Q: What does GGA-PBEsol give for the band of the O-H stretch of OH bonded to Si (one mode per cell) at the reacting site before the step O-SiMe3* + ZrCp(NMe2)3 → O-Zr(C5H5)(NMe2)2* + SiMe3(NMe2) (earlier: SiMe3(NMe2) binds at O-H and loses NMe2 as HNMe2) on α-cristobalite SiO2(101) with a single-silanol density of 4.9 nm⁻² (1.6 nm² surface cell) (remark: not checked against measurements)?
A: The infrared intensity (per cell, field normal to the surface) is 30 km/mol.